YTlSe2 in R-3m, no. 166
functional: PBEsol
cell volume per atom: 27.8 Å³ per atom

TiPtPb in F-43m, on the lattice of HfPtPb
functional: LDA+SOC
calculated minimum direct energy gap: 1.060 eV

WMo2VO8 in P2/m, no. 10
functional: PBEsol+DMFT
calculated band gap: 0.00 eV

Zr2Sn2S5Se3 in P3m1, at 4 GPa
functional: TPSSh
calculated minimum direct energy gap: 1.768 eV

WPt5 in P4/mmm, no. 123
functional: TM
formation energy from the elements: -0.14 eV per atom

BiCrO3 in R3c, no. 161
functional: LAK
remark: not the ground state
magnetization M: 0.60 μ_B/atom
expt.: BiCrO3 (C2/c): saturation moment per atom 0.01 μB (in a saturating field, approximate weak net moment of antiferromagnet, below 120 K)

In2Si2P3Br3, freestanding sheet
functional: WC
remark: doubtful
valence band maximum below the vacuum level: 5.75 eV

GaAl5P4Sb2 in Cm
functional: PBEsol
remark: doubtful
conduction-band effective mass: 0.34 m_0

Ir3PtCu2Al10 in Amm2
functional: r2SCAN
cell volume per atom: 14.0 Å³ per atom

Zn2SiO4 phase II, -2% uniaxial strain along [001]
functional: TPSS
remark: doubtful
mh* (harmonic average over directions): 2.668 m_0

InGa2Se4 in P-42m, no. 111
functional: HSE06
remark: doubtful: it includes the strain energy of another functional's geometry
formation energy from the elements: -0.55 eV per atom

AuCd2GaS4 in I-42m
functional: PBEsol
remark: doubtful: the gap is so narrow that the bands may be inverted
conduction-band effective mass: 0.06 m_0

TaNb2Si2 in P4/mbm, +0.8% biaxial strain in the (110) plane
functional: r2SCAN
cell volume per atom: 15.9 Å³ per atom

NiAs-type BeTe
functional: MACE-MPA-0 (machine-learned potential)
formation energy from the elements: 0.08 eV per atom

WRu3CoSi5 in P4mm, no. 99, -2.4% biaxial strain in the (001) plane
functional: r2SCAN
DOS near EF (about ±0.2 eV): 0.439 states/eV per atom
energy relative to the unstrained structure: 20.71 meV/atom
average in-plane stress (tensile positive): -11.85 GPa

Fe13Ge3 in Pm-3m, no. 221, +3% uniaxial strain along [111]
functional: HSE06
calculated band gap: 0.00 eV

Mn3Ag2 in I4/mmm, no. 139
functional: PET-OMat-S (machine-learned potential)
remark: without LO-TO splitting
highest optical phonon frequency at Γ: 230 cm^-1

Ge6PbTe8 in R-3, no. 148
functional: r²SCAN+rVV10
cell volume per atom: 30.7 Å³ per atom

IrF4 in Fdd2, no. 43
functional: HSE06
maximum atom-resolved spin moment: 0.737 Bohr magnetons

MnTcF6 in Fm-3m, spins ferromagnetic
functional: r²SCAN0
magnetization M: 0.25 μ_B/atom

Ti2NbAl5 in I4/mmm, no. 139
functional: r²SCAN+rVV10
remark: doubtful: it includes the strain energy of another functional's geometry
formation energy from the elements: -0.44 eV per atom

Fe3Se in Cmcm
functional: MACE-MPA-0 (machine-learned potential)
cell volume per atom: 13.0 Å³ per atom

YLuTa2N4O2 in Fmm2, no. 42, on the lattice of LaLuTa2N4O2
functional: PBEsol
conduction-band effective mass: 0.45 m_0

C18H10S4 in P-1, no. 2
functional: BEEF-vdW
calculated band gap: 1.03 eV

Sc8AlInBi2N4 in Imm2, no. 44, +3% biaxial strain in the (001) plane
functional: r2SCAN
cell volume per atom: 17.9 Å³ per atom

Ag3Cu5 in P2/m, +3% biaxial strain in the (001) plane, other dimensions held
functional: r2SCAN
remark: doubtful: the k-mesh, or the interpolation on it, may be too coarse
DOS near EF (about ±0.2 eV): 0.293 states/eV per atom

Mg2LaSmCu4 in P-6m2, no. 187, +1% uniaxial strain along [0001]
functional: MACE-MPA-0 (machine-learned potential)
energy relative to the unstrained structure: 0.239 meV/atom
uniaxial stress (tension positive): 0.361 GPa

TiCo in Pm-3m, no. 221, -1.2% uniaxial strain along [111]
functional: HSE06
DOS near EF (about ±0.2 eV): 0.298 states/eV per atom
spin polarization near EF: 59.07 %
maximum atom-resolved spin moment: 1.591 Bohr magnetons

IrNi7 in Fm-3m, no. 225
functional: LDA
DOS near EF (about ±0.2 eV): 1.838 states/eV per atom
spin polarization near EF: -46.69 %
maximum atom-resolved spin moment: 0.770 Bohr magnetons

VWTa2C4 in R-3m
functional: vdW-DF3-opt2
remark: doubtful: it includes the strain energy of another functional's geometry
formation energy from the elements: -0.43 eV per atom

Co4IrPtNi2Al8 in Fmm2, no. 42
functional: PBEsol
formation energy from the elements: -0.69 eV per atom

TiMoNi2Al4 in Pmm2, no. 25
functional: PBEsol
remark: without LO-TO splitting
highest optical phonon frequency at Γ: 392 cm^-1